Calculated properties

HSE06@PBE run on cubic NaH(001) surface [Fm-3m, cubic], 16.8 Å thick layer finished: calculated Eg = 4.11 eV
PBE+D3(BJ) run on trigonal PbSiCl6 [P312, trigonal] finished: calculated Eg = 3.38 eV